Q: What does r2SCAN+rVV10 give for a top Sc atom (originally bonded to 5 O) carrying 3 Me2amd (the surface has 3 H on its O atoms; Me2amd = N,N'-dimethylacetamidinate) on bare bixbyite Sc$_{2}$O$_{3}$(111) surface (1.67 nm^2 surface supercell) (remark: a state may be metastable)?
A: The Bader charge of the Sc atom is 2.09 e, the total Bader charge of the ligands is -2.17 e, the outward displacement of the Sc atom is 1.80 Å, the length of the Sc atom's shortest bond to the surface is 1.98 Å and the number of the Sc atom's remaining bonds to the surface is 2.